Simulation summary

The band of the bend of OH bonded to Si (mixed with the motion of the slab's own bonds; the lower in wavenumber of 2 such; one mode per cell) at the reacting site before the step O-H* + SiCl4 → O-SiCl3* + HCl on amorphous SiO2 with 4.1 OH per nm² (1.5 nm² cell) was studied in rev-vdW-DF2 (remark: such values missed their lab check in r2SCAN+rVV10; one small patch, and a learned potential made the glass; less sure, as it couples to atoms that were held), where its harmonic wavenumber equals 817 cm-1.